Simulation summary

Task: estimate the GAM result for RbICl2 [P63/mmc].
Answer: calculated band gap 2.0 eV

Task: estimate the hybrid DFT (HSE06) result for ZnMoN2 (zinc molybdenum nitride) [#194].
Answer: calculated band gap 1.0 eV

Task: estimate the TPSS result for ordered Sc0.5Al0.5N [#115] (pressurized to 2 GPa).
Answer: calculated band gap 2.1 eV

Task: estimate the hybrid DFT (HSE06) result for W2Mo2Te7Se [#6].
Answer: calculated band gap 1.2 eV

Q: What does PBE0 give for ScAs3Se2Te4 [R3m]?
A: The calculated band gap is 1.4 eV.

Task: estimate the LDA (VWN)+SOC result for MoNi2Al intermetallic [#123] (under +1.5% shear between [110] and [001]).
Answer: calculated band gap 0.0 eV

Task: estimate the hybrid DFT (HSE06) result for Hf2SnSb3 (hafnium tin antimonide) [#115] ((100) biaxial strain, ε = +2.25%).
Answer: calculated band gap 0.0 eV

Q: What does DFT (r2SCAN) give for ZrMo3N2 (zirconium molybdenum nitride) [#38]?
A: The calculated band gap is 0.0 eV.

Q: What does HISS give for NbCuSn [P63/mmc]?
A: The calculated band gap is 0.0 eV.

Task: estimate the hybrid DFT (HSE06) result for Mg5Y3 intermetallic [#139].
Answer: calculated band gap 0.0 eV

Q: What does HISS give for YCd2PO6 [#148]?
A: The calculated band gap is 4.8 eV.

Task: estimate the EV93 result for TlCu2InCl6 (thallium copper indium chloride) [#148].
Answer: calculated band gap 1.4 eV

Q: What does DFT (PBEsol) give for SrAuIn2Ge (strontium gold indium germanide) [#107] (+0.5% axial strain in the [110] direction)?
A: The calculated band gap is 0.0 eV.

Task: estimate the WC result for Pd2InSn intermetallic [#123].
Answer: calculated band gap 0.0 eV

Q: What does DFT (PBEsol) give for PdBi2 intermetallic [#64]?
A: The calculated band gap is 0.0 eV.
When PdBi2 (phase not stated) is measured, the band gap is 0 eV (a metal, no gap).

Q: What does HSEsol+SOC give for Hf2TaNbGe2 (hafnium tantalum niobium germanide) [#71] (under +3% shear between [001] and [010])?
A: The calculated band gap is 0.0 eV.

Q: What does OFR2 give for Sr2CuZn [R3m]?
A: The calculated band gap is 0.0 eV.

Q: What does r²SCAN+D3(BJ)-ATM give for Cs4Pt2S2TeSe [Cm] (at 8 GPa)?
A: The calculated band gap is 1.3 eV.

Task: estimate the r²SCAN+SOC result for VMoIrCu intermetallic [#47].
Answer: calculated band gap 0.0 eV

Task: estimate the DFT (r2SCAN) result for Cs5H3F2 [#12].
Answer: calculated band gap 3.3 eV

Q: What does DFT (r2SCAN) give for ordered InP0.75Sb0.25 [#38]?
A: The calculated band gap is 0.0 eV.

Task: estimate the DFT (r2SCAN) result for Cs2K2OI2 [I4/mmm].
Answer: calculated band gap 1.9 eV

Task: estimate the PBEsol+DMFT result for CaB2TiO6 [#167] (using the CaB2HfO6 cell parameters).
Answer: calculated band gap 4.6 eV

Task: estimate the PBE0 result for In2Al4P3As3 [#156].
Answer: calculated band gap 2.1 eV